First-principles data

Within r²SCAN, Sc4PtAl3 in P4/mmm is found to have an average net Bader charge per Sc atom of 1.40 e, an average net Bader charge per Pt atom of -2.07 e and an average net Bader charge per Al atom of -1.18 e.
Within r²SCAN, PdCuAl3 in P3m1, No. 156 is found to have a real part of the dielectric function at 633 nm of 6.1 and an ε″(633 nm) of 18.
Within HSE06, Cs2UBr4F2 in C2/m, No. 12 is found to have a calculated band gap Eg of 3.47 eV.
Ti6NiZn5 in Immm, No. 71 was studied in r²SCAN, where its nearest-neighbour bond length d(Ti–Ni) equals 2.60 Å and its nearest-neighbour bond length d(Ti–Zn) equals 2.66 Å.
C5H6OS2 in P2_1/c, No. 14 was studied in r²SCAN+rVV10, where its C44 equals 9.4 GPa, its C55 equals 4.6 GPa, its C66 equals 3.3 GPa, its C15 equals 1.9 GPa, its C25 equals 1.7 GPa and its C35 equals 0.9 GPa.
NH4CuPO4·H2O in P2_1/c, No. 14 was studied in HSE06, where its highest Cu on-site moment magnitude within atom-centered spheres equals 0.77 μ_B.
Within r²SCAN, Y2NiSn in P21/m is found to have a nearest-neighbour bond length d(Ni–Sn) of 2.76 Å and a nearest-neighbour bond length d(Y–Ni) of 2.86 Å.
AgScTe2 in R-3m, No. 166 was studied in r²SCAN+rVV10, where its zz component of the Ag electric-field-gradient tensor in its principal axis system equals -0.44 ×10²¹ V/m², its (Vxx − Vyy)/Vzz at the Ag site equals 0.00, its zz component of the Sc electric-field-gradient tensor in its principal axis system equals -0.28 ×10²¹ V/m², its (Vxx − Vyy)/Vzz at the Sc site equals 0.00, its size of the Sc NMR quadrupolar coupling CQ equals 1.50 MHz and its highest pure quadrupole resonance frequency of scandium equals 0.321 MHz.